Simulation summary

At the SevenNet-0 (machine-learned potential) level, Hf₃TaW₂N₆ (P6̄, hexagonal) shows an energy of formation of -0.9 eV per atom.
According to PET-MAD-S 1.6+D3(BJ) (machine-learned potential), ordered Al₀.₆₂₅Ga₀.₃₇₅N (Cm, monoclinic) has an energy of formation of -1.3 eV per atom.
According to DFT (PBEsol), the (100) surface of PtNiAl2 (P21) (14.2 Å film) has a mean distance to the nearest neighbour of 2.456 Å, a distance between the film's outermost nuclei of 12.43 Å and a shortest distance between two atoms of 2.422 Å.
According to PBE+D3(BJ), the (1 1 0) surface of AgCuO₄ (Imma, orthorhombic) (t_film = 4.1 Å) has a density of states within about 0.2 eV of the Fermi level of 1.022 states/eV per atom.
At the DFT (PBEsol) level, the (112̄0) surface of ordered Hf₀.₅Zr₀.₅N (P6̄m2, hexagonal) (t_film = 4.7 Å) shows a surface energy of 2.8 J/m².
According to DFT (PBE), a sheet of TiPt2S2Se4 has an energy of formation of -0.6 eV per atom.
At the DFT (PBEsol) level, the (1 1 0) surface of fcc copper (t_film = 5.0 Å) shows a density of states within about 0.2 eV of the Fermi level of 0.350 states/eV per atom.
At the DFT-LDA level, a neutral Al vacancy in a sheet of aluminum chloride (32 atoms/cell) shows a net spin moment of the cell of 1 μB and a largest spin moment on one atom of 0.472 μB.
At the PBE+D3 level, a sheet of zinc selenide (P4/nmm, tetragonal) (1L) shows an ionization potential of 5.9 eV. Experiment gives ZnSe (F-43m) an ionisation energy of 6.7 eV (approximate value).
According to DFT (PBE), the (010) surface of Ga3AlAs4 (Cm) (8.1 Å film) has a mean distance to the nearest neighbour of 2.462 Å, a distance between the film's outermost nuclei of 6.556 Å and a shortest distance between two atoms of 2.434 Å.
According to AM05, galena (PbS) (Fm-3m) has a bulk modulus of 56 GPa. When it is measured, the bulk modulus is 59.3 GPa (galena).
At the r²SCAN+D3(BJ) level, HfSnS2Se2 (P2/m) shows an energy of formation of -1.1 eV per atom.
At the DFT-LDA level, the (110) surface of chalcopyrite AgAlSe2 (I-42d) (8.4 Å film) shows a surface energy of 0.5 J/m².
At the DFT (PBE) level, the (1 0 0) surface of TiGeO₄ (Pmn2₁, orthorhombic) (t_film = 8.7 Å) shows an electron affinity of 4.2 eV.
At the PET-OMat-S (machine-learned potential) level, Fe₂CoPd (P4/mmm, tetragonal) shows a lowest optical phonon at the zone centre (negative if imaginary) of 111.2 cm⁻¹.
At the DFT (PBE) level, YIn₂AlO₆ (R3, rhombohedral) (remark: doubtful) shows a hole mass (harmonic mean over directions) of 2.019 m_e.
According to RPBE, a sheet of aluminum nitride has an electron affinity of 2.3 eV.
At the rSCAN level, a neutral Ge vacancy (site 7 of 9) in ordered Ge₀.₉Si₀.₁ (Cm, monoclinic) (30-atom simulation cell, Si-rich chemical potentials) (remark: doubtful: it includes the strain energy of another functional's geometry) shows a defect formation energy of 2.4 eV.
At the DFT (PBEsol) level, a P dopant on a S site in wurtzite zinc sulfide (12.5% P-doped) (remark: doubtful) shows a net spin moment of the cell of 0.005 μB and a largest spin moment on one atom of 0.001 μB.
At the DFT (PBEsol) level, the (100) surface of TiNbGeSi3 (C2) (8.4 Å film) shows a work function of 4.4 eV.
According to DFT (PBEsol), the (101̄0) surface of hexagonal rhenium diboride (t_film = 5.0 Å) has a calculated band gap of 0.0 eV.
At the DFT (PBEsol) level, B₅P₃As₂ (Imm2, orthorhombic) shows an energy of formation of -0.3 eV per atom.
According to DFT (PBEsol), a neutral In vacancy in Sc2In2AlN5 (C2/m) (30-atom cell, from the pure elements) (remark: doubtful) has a defect formation energy of 4.4 eV.
According to DFT (PBEsol), a sheet of silicon disulfide has an ionization potential of 6.6 eV.
According to DFT (PBE), HfTiC (Cmmm) has a density of states within about 0.2 eV of the Fermi level of 0.597 states/eV per atom, a shear modulus (Hill average) of 105.7 GPa and a Young's modulus (Hill average) of 265.4 GPa.
According to DFT-LDA, neutral Sb on the P site in ordered InP₀.₇₅Sb₀.₂₅ (P4̄3m, cubic) (32 atoms per supercell, pure elements as reference) (remark: doubtful: it includes the strain energy of another functional's geometry) has a defect formation energy of 0.1 eV.
At the DFT (PBE) level, a neutral Zn vacancy (site 2 of 5) in Cd₂Zn₅O₇ (R3m, rhombohedral) (42 atoms/cell) (remark: doubtful: the moment doesn't fit the electron count, so bands are partly filled on this k-mesh) shows a net spin moment of the cell of 1.751 μB and a largest spin moment on one atom of 0.338 μB.
At the vdW-DF level, a neutral Mo-on-Ru antisite in V2MoRu (Fm-3m) (32-atom cell, from the pure elements) (remark: doubtful: it includes the strain energy of another functional's geometry) shows a defect formation energy of 0.5 eV.
According to Stillinger-Weber (force field), Zn₁₂SeSTe₁₀ (P1, triclinic) has a transverse speed of sound in a polycrystal of 2.106 km/s and an elastic Debye temperature of 234.1 K.
According to DFT (PBE), the (0 0 1) surface of α-cristobalite silica (P4₁2₁2, tetragonal) (t_film = 10.6 Å) has an ionization potential of 8.1 eV. In the lab, SiO2 (amorphous) shows an ionisation energy of 9.4 eV.
At the DFT (PBEsol) level, a Ba dopant on a K site in potassium tetrachloropalladate(II) (P4/mmm, tetragonal) (+0.75% biaxial strain in the (001) plane, 1/8 doping) shows a lattice constant a of 7.037 Å, a lattice constant c of 4.052 Å, a mean distance from the doped site to its 8 nearest neighbours of 3.133 Å and a change in volume per atom of -0.579 %.
At the DFT (PBE) level, SrAg₂ (Imma, orthorhombic) shows a density of states within about 0.2 eV of the Fermi level of 0.361 states/eV per atom.